Task: estimate the optB88-vdW//rev-vdW-DF2 result for the surface reaction CH2OH* → HCHO* + H* on the Al-terminated γ-TiAl(110) surface (remark: not checked against measurements).
Answer: ΔE_rxn (species adsorbed separately) -1.53 eV